r2SCAN+U predicts that BaFe2O6Sr2 (I4/mmm) has a bulk over shear modulus of 2.14, a longitudinal sound speed of 5.90 km/s, a transverse sound speed of 3.17 km/s, a mean sound speed of 3.53 km/s, a Debye temperature of 431 K and a minimum lattice thermal conductivity of 1.1 W/(m K).

r2SCAN+U gives triplite-type Co2FO4P a bulk over shear modulus of 2.55, a longitudinal sound speed of 6.83 km/s, a transverse sound speed of 3.46 km/s, a mean sound speed of 3.88 km/s, a Debye temperature of 518 K and a minimum lattice thermal conductivity of 1.5 W/(m K).

DFT (r2SCAN) gives Mn5Si (C2/m) (remark: metallic, and in good metals electrons carry most of the heat) a bulk over shear modulus of 1.40, a longitudinal sound speed of 5.76 km/s, a transverse sound speed of 3.48 km/s, a mean sound speed of 3.85 km/s, a Debye temperature of 493 K and a minimum lattice thermal conductivity of 1.3 W/(m K).

DFT (r2SCAN) predicts that Bi4O11Ta2 (P-1) has a bulk over shear modulus of 1.81, a longitudinal sound speed of 4.06 km/s, a transverse sound speed of 2.29 km/s, a mean sound speed of 2.55 km/s, a Debye temperature of 311 K and a minimum lattice thermal conductivity of 0.81 W/(m K).

DFT (r2SCAN) gives CrPdTi2 (P4/mmm) (remark: metallic, and in good metals electrons carry most of the heat) a bulk over shear modulus of 2.36, a longitudinal sound speed of 5.71 km/s, a transverse sound speed of 2.97 km/s, a mean sound speed of 3.33 km/s, a Debye temperature of 404 K and a minimum lattice thermal conductivity of 1.1 W/(m K).

DFT (r2SCAN) predicts that CNi3Zn (Pm-3m) (remark: metallic, and in good metals electrons carry most of the heat) has a bulk over shear modulus of 3.46, a longitudinal sound speed of 6.05 km/s, a transverse sound speed of 2.76 km/s, a mean sound speed of 3.12 km/s, a Debye temperature of 425 K and a minimum lattice thermal conductivity of 1.4 W/(m K).

r2SCAN+U predicts that MgNi2O3 (P-3m1) has a bulk over shear modulus of 1.68, a longitudinal sound speed of 7.85 km/s, a transverse sound speed of 4.52 km/s, a mean sound speed of 5.02 km/s, a Debye temperature of 714 K and a minimum lattice thermal conductivity of 2.1 W/(m K).

DFT (r2SCAN) gives Au2SiBi (R-3m) (remark: metallic, and in good metals electrons carry most of the heat) a bulk over shear modulus of 4.78, a longitudinal sound speed of 3.22 km/s, a transverse sound speed of 1.30 km/s, a mean sound speed of 1.47 km/s, a Debye temperature of 159 K and a minimum lattice thermal conductivity of 0.42 W/(m K).

r2SCAN+rVV10 predicts that PSrTe3 (P21/c) has a bulk over shear modulus of 2.23, a longitudinal sound speed of 3.05 km/s, a transverse sound speed of 1.61 km/s, a mean sound speed of 1.80 km/s, a Debye temperature of 168 K and a minimum lattice thermal conductivity of 0.34 W/(m K).

DFT (r2SCAN) predicts that GaMn2S4 (Fd-3m) (remark: metallic, and in good metals electrons carry most of the heat) has a bulk over shear modulus of 2.55, a longitudinal sound speed of 5.78 km/s, a transverse sound speed of 2.94 km/s, a mean sound speed of 3.29 km/s, a Debye temperature of 367 K and a minimum lattice thermal conductivity of 0.91 W/(m K).

Experiment gives Al2MgO4 (Fd-3m) a transverse speed of sound of 5.5 km/s (300 K, isotropic average from single-crystal moduli). Experiment gives Al2MgO4 (spinel, Fd-3m) a longitudinal speed of sound of 9.776 km/s (single crystal, 298 K, Hill average from single-crystal elastic constants, ultrasonic pulse) and a Debye temperature of 850 K (single crystal). DFT (r2SCAN) predicts that calcium ferrite-type Al2MgO4 has a bulk over shear modulus of 1.63, a longitudinal sound speed of 9.99 km/s, a transverse sound speed of 5.81 km/s, a mean sound speed of 6.44 km/s, a Debye temperature of 938 K and a minimum lattice thermal conductivity of 2.9 W/(m K).

DFT (r2SCAN) predicts that MnNZr3 (Cmcm) (remark: metallic, and in good metals electrons carry most of the heat) has a bulk over shear modulus of 1.57, a longitudinal sound speed of 5.80 km/s, a transverse sound speed of 3.41 km/s, a mean sound speed of 3.77 km/s, a Debye temperature of 435 K and a minimum lattice thermal conductivity of 1.0 W/(m K).

DFT (r2SCAN) predicts that AlNScY2 (P4/mmm) (remark: metallic, and in good metals electrons carry most of the heat) has a bulk over shear modulus of 1.33, a longitudinal sound speed of 6.76 km/s, a transverse sound speed of 4.15 km/s, a mean sound speed of 4.58 km/s, a Debye temperature of 501 K and a minimum lattice thermal conductivity of 1.1 W/(m K).

DFT (r2SCAN) gives O4SeSr (I41/amd) a bulk over shear modulus of 3.15, a longitudinal sound speed of 4.77 km/s, a transverse sound speed of 2.25 km/s, a mean sound speed of 2.53 km/s, a Debye temperature of 302 K and a minimum lattice thermal conductivity of 0.83 W/(m K).

DFT (r2SCAN) predicts that Au2Cu2Ti3 (I4/mmm) (remark: metallic, and in good metals electrons carry most of the heat) has a bulk over shear modulus of 2.21, a longitudinal sound speed of 4.93 km/s, a transverse sound speed of 2.62 km/s, a mean sound speed of 2.93 km/s, a Debye temperature of 352 K and a minimum lattice thermal conductivity of 0.92 W/(m K).

DFT (r2SCAN) gives AlLa2O6Rh (Fm-3m) a bulk over shear modulus of 2.17, a longitudinal sound speed of 6.82 km/s, a transverse sound speed of 3.65 km/s, a mean sound speed of 4.07 km/s, a Debye temperature of 536 K and a minimum lattice thermal conductivity of 1.5 W/(m K).